Calculated properties

corundum (Al₂O₃), potassium atom occupying an aluminum lattice site (KAl), q = -2, K relaxed off-site, no electron–phonon scattering, defect density 1e20 cm⁻³, isotropic average; r2SCAN + T-matrix and Boltzmann transport (remark: this method missed its lab check on dopants that give free carriers); lattice thermal conductivity at 300 K with defect scattering from the mass difference only 38.7 W/m·K
(CH3)2NNH2 adsorbed on Ru(0001) precovered with 1.9 (EtCp) per nm², 1.59 nm² cell; rev-vdW-DF2 (remark: this method missed its lab check on clean surfaces; the clean surface's cell may differ in width); weakening of adsorption relative to the clean surface (positive if weaker) 0.67 eV